Hf5Pd3 in P4/mmm
functional: r2SCAN+SOC
remark: doubtful: it includes the strain energy of another functional's geometry
formation energy per atom: -0.53 eV/atom

Au1 Bi1 In1 in No. 166
functional: BEEF-vdW
remark: doubtful: it includes the strain energy of another functional's geometry
formation energy per atom: -0.04 eV/atom

Ag1 Au1 Pd1 in No. 5
functional: optB88-vdW
remark: doubtful: it includes the strain energy of another functional's geometry
formation energy per atom: -0.09 eV/atom

Al6 Co1 Fe1 Ru4 in No. 38
functional: PET-OMat-S (machine-learned potential)
remark: not the ground state
formation energy per atom: -0.58 eV/atom

ordered Mg₀.₇₅Hg₀.₂₅Te₀.₇₅Se₀.₂₅ in No. 160
functional: r²SCAN
formation energy per atom: -0.90 eV/atom

S3 Se1 Ta1 W1 in No. 8
functional: optB88-vdW
remark: doubtful: it includes the strain energy of another functional's geometry
formation energy per atom: -1.00 eV/atom

La3PtTe2 in I4/mmm
functional: GGA-PBEsol
formation energy per atom: -1.34 eV/atom

C1 Ga2 V6 in No. 139
functional: SG4
remark: doubtful: it includes the strain energy of another functional's geometry
formation energy per atom: -0.33 eV/atom

Cs2K2Na4TeSe3 in Pm
functional: MACE-MPA-0 (machine-learned potential)
formation energy per atom: -1.07 eV/atom

Pd3 V1 in No. 221
functional: SevenNet-l3i5 (machine-learned potential)
formation energy per atom: -0.23 eV/atom

Ba1 I2 Mg1 S2 Sr1 in No. 107
functional: PBEsol+D3
formation energy per atom: -2.21 eV/atom

Pd2Ga2Al in P-3m1
functional: r²SCAN
formation energy per atom: -0.64 eV/atom

Ag1 Zn2 Zr1 in No. 225
functional: HSE
remark: doubtful: it includes the strain energy of another functional's geometry
formation energy per atom: -0.16 eV/atom

LiOsF6 in R-3
functional: SevenNet-0 (machine-learned potential)
formation energy per atom: -2.08 eV/atom

ordered LaAl₀.₂₅In₀.₇₅Se₂ in No. 8
functional: TM
remark: doubtful: it includes the strain energy of another functional's geometry
formation energy per atom: -1.42 eV/atom

Co8 Cr1 in No. 139
functional: r²SCAN
remark: doubtful: the cells may be in different spin or electronic states, so their differences needn't come from the stated change
formation energy per atom: 0.11 eV/atom

Bi1 Ca2 F1 in No. 129
functional: optB88-vdW
formation energy per atom: -2.22 eV/atom

VSn in P6/mmm
functional: r²SCAN
formation energy per atom: -0.07 eV/atom

N2 Nb1 Y1 in No. 62
functional: r²SCAN
formation energy per atom: -1.62 eV/atom

As1 B4 Ga2 Sb5 in No. 25
functional: BEEF-vdW
remark: doubtful: it includes the strain energy of another functional's geometry
formation energy per atom: 0.30 eV/atom

Cd1 Mg2 S2 Se1 in No. 36
functional: SCAN
remark: doubtful: it includes the strain energy of another functional's geometry
formation energy per atom: -1.32 eV/atom

Ge2 Mg3 in No. 96
functional: r²SCAN
remark: doubtful: it includes the strain energy of another functional's geometry
formation energy per atom: -0.13 eV/atom

Cu1 Ga1 Ir1 Zn1 in No. 119
functional: MACE-MPA-0 (machine-learned potential)
formation energy per atom: -0.23 eV/atom

YScSe2 in R3m
functional: r2SCAN+SOC
remark: doubtful: it includes the strain energy of another functional's geometry
formation energy per atom: -1.93 eV/atom

LaPrSc2Pt4Ge4 in C2/m
functional: SOGGA11
remark: doubtful: it includes the strain energy of another functional's geometry
formation energy per atom: -1.15 eV/atom

Al4 Ga4 In4 N1 P11 in No. 42
functional: PET-OMat-S (machine-learned potential)
formation energy per atom: -0.39 eV/atom

Bi1 Ir1 Te1 in No. 198
functional: r²SCAN
formation energy per atom: -0.28 eV/atom

Ca6HfSe6S2 in I4/mmm
functional: HSE
formation energy per atom: -2.10 eV/atom

Ag5 Se1 Te2 in No. 15
functional: PET-OMAD-S (machine-learned potential)
formation energy per atom: 0.05 eV/atom

Co7 Fe6 Mn1 in No. 10
functional: PET-OMat-S (machine-learned potential)
formation energy per atom: 0.00 eV/atom

Ge1 Pd1 Ti1 in No. 189
functional: r²SCAN
formation energy per atom: -0.72 eV/atom

Hf1 In1 Nb1 in No. 107
functional: PET-OMAD-S (machine-learned potential)
formation energy per atom: -0.06 eV/atom